α-AgAlO2 / HISS / m_e* 0.60 m₀
cubic LiNbFeSn (F-43m) / LDA / m_e* 0.41 m₀
monoclinic BaSr2TeSe2 (Cc) / PBEsol (remark: doubtful) / m_e* 0.37 m₀
monoclinic Y2SeSF2 (P2/c), periodic 2/2 multilayer / PBEsol / m_e* 0.70 m₀